DFT results

| crystal | space group | system | method | remark | result |
|---|---|---|---|---|---|
| alpha-alumina | - | Pt interstitial (Pt_i), μ_tot(q = +4) = 0 μB, μ_tot(q = +3) = 1 μB | DD-r2SCAN | the same atoms are lower as another defect; an unsure charge correction | mass-weighted displacement ΔQ between the charge states (+4/+3) 1.64 amu^½ Å; largest displacement of an atom between the charge states (+4/+3) 0.20 Å |
| V_O near an interface of Hf0.5Zr0.5O2/SiO2/Si(001) | - | 0.6 Å into the amorphous SiO2 from interface 2, the first interface of SiO2 with Hf0.5Zr0.5O2, at a site bonded to 2 Si | HSE | one site in one model; one charge is only metastable; not converged with the cell's size; this method missed its lab check; includes rebonding | mass-weighted displacement ΔQ between the charge states (+2/0) 20.9 amu^½ Å |
| baddeleyite-type hafnium oxide | - | complex of a H interstitial and a vacant Hf site (H_i–Vac_Hf), μ_tot(q = -2) = 1 μB, μ_tot(q = -3) = 0 μB | HISS | one charge is never the lowest (negative U) | mass-weighted displacement ΔQ between the charge states (-2/-3) 3.63 amu^½ Å; largest displacement of an atom between the charge states (-2/-3) 0.60 Å |
| substitutional aluminum (Al_Hf) near the interface in an amorphous HfO2-on-Al2O3 stack, both layers amorphous | - | within a-HfO2, 1.1 Å beyond interface 2, first shell of 6 O | HSE | one site in one model; a metastable level; includes a wider rearrangement of the stack; involves a charge at which the stack's own anions bond to each other; not converged with the cell's size; this method missed its lab check; includes rebonding | mass-weighted displacement ΔQ between the charge states (+1/0) 16.8 amu^½ Å |
| gallium arsenide | - | F replacing As (FAs), μ_tot(q = +1) = 1 μB, μ_tot(q = 0) = 0 μB | HSE | one charge is never the lowest (negative U); it has rearranged away from the named sites | mass-weighted displacement ΔQ between the charge states (+1/0) 10.36 amu^½ Å; largest displacement of an atom between the charge states (+1/0) 0.88 Å |
| 4H-SiC | P63mc | S on C's site next to interstitial C, on the hexagonal site of C, net spin 0 μB at charge 0 and 1 μB at charge -1 | r²SCAN | it has rearranged away from the named sites | mass-weighted displacement ΔQ between the charge states (0/-1) 1.09 amu^½ Å; largest displacement of an atom between the charge states (0/-1) 0.13 Å |
| cubic yttrium oxide | Ia-3, #206 | H interstitial (H_i), μ_tot(q = +1) = 0 μB, μ_tot(q = 0) = 1 μB | HISS | one charge is never the lowest (negative U) | mass-weighted displacement ΔQ between the charge states (+1/0) 2.88 amu^½ Å; largest displacement of an atom between the charge states (+1/0) 0.15 Å |
| β-gallium oxide | - | O self-interstitial (O_i), net spin moment: 1 μB for charge -1, 0 μB for charge -2, metastable defect configuration for charge -2 | HISS | one charge is never the lowest (negative U) | mass-weighted displacement ΔQ between the charge states (-1/-2) 6.60 amu^½ Å; largest displacement of an atom between the charge states (-1/-2) 0.83 Å |
| silicon | - | complex of a Co interstitial and C at a substitutional site (Co_i–C_Si), μ_tot(q = +1) = 2 μB, μ_tot(q = 0) = 1 μB | HSE | the pair isn't bound at some charges | mass-weighted displacement ΔQ between the charge states (+1/0) 2.45 amu^½ Å; largest displacement of an atom between the charge states (+1/0) 0.18 Å |
| ceria (CeO2) | - | vacant O site (VO), μ_tot(q = +2) = 0 μB, μ_tot(q = +1) = 1 μB | r²SCAN | depends on the cell's size | mass-weighted displacement ΔQ between the charge states (+2/+1) 0.09 amu^½ Å; largest displacement of an atom between the charge states (+2/+1) 0.01 Å |
| germanium | - | Pd at a substitutional site (PdGe), μ_tot(q = +1) = 1 μB, μ_tot(q = 0) = 0 μB | DD-r2SCAN | the spin is unsure | mass-weighted displacement ΔQ between the charge states (+1/0) 4.36 amu^½ Å; largest displacement of an atom between the charge states (+1/0) 0.16 Å |
| hydrogen interstitial near the heterointerface of an amorphous Y2O3 film on amorphous SiO2 | - | 3.9 Å inside a-SiO2 from interface 1, coordinated by 1 O (q = +1) or 1 Si (q = -1) | HSE | one site in one model; a metastable level; its depth differs with its charge; this method missed its lab check; includes rebonding | mass-weighted displacement ΔQ between the charge states (0/-1) 10.3 amu^½ Å |
| HfZrO4 | Pc | N on O's site, on the O site with 2 Hf + 1 Zr neighbours at a mean 2.11 Å, net spin 1 μB at charge +2 and 0 μB at charge +1, in a metastable form at charge +1 | HISS | - | mass-weighted displacement ΔQ between the charge states (+2/+1) 2.63 amu^½ Å; largest displacement of an atom between the charge states (+2/+1) 0.21 Å |
| monoclinic zirconia | - | Ba replacing Zr (BaZr), μ_tot(q = +1) = 1 μB, μ_tot(q = 0) = 0 μB | DD-r2SCAN | the same atoms are lower as another defect | mass-weighted displacement ΔQ between the charge states (+1/0) 2.53 amu^½ Å; largest displacement of an atom between the charge states (+1/0) 0.32 Å |
| oxygen interstitial near the heterointerface of an amorphous SiO2 film on amorphous InGaZnO4 | - | 1.8 Å into the amorphous InGaZnO4 from interface 1, bonded to 1 In + 1 Si + 1 Zn at charge +2, bonded to 1 In + 1 Si + 1 Zn at charge -2 | HSE | one site in one model; includes a wider rearrangement of the stack; the defect moves or rebonds away from this site; not converged with the cell's size; its depth differs with its charge; this method missed its lab check; includes rebonding | mass-weighted displacement ΔQ between the charge states (0/-2) 18.0 amu^½ Å |
| an As vacancy near the interface of pseudomorphic In0.5Ga0.5As on InP(001) | - | 9.6 Å into the In0.5Ga0.5As from interface 2, at a site bonded to 2 Ga + 2 In | HSE | one site in one model; one charge is only metastable; not converged with the cell's size; this method missed its lab check; includes rebonding | mass-weighted displacement ΔQ between the charge states (+1/-1) 12.1 amu^½ Å |